Formula  System  Functional  Remark  FS segregation energy on the TiN side of the fracture with respect to substitutional solute in bulk CoSi (negative favors segregation) [eV]
Cl on the Si site at the coincidence interface between B20 CoSi(001) and N-terminated TiN(111)  one solute atom per 1.15 nm², matched at 6:15 surface cells, rotated by 0°, TiN strained by 1.5% and -2.4%  r2SCAN  not checked against measurements; an idealized interface, with no sites tried inside the TiN; the host has moments that may be an artifact; the interface was relaxed in a higher electronic state  -4.59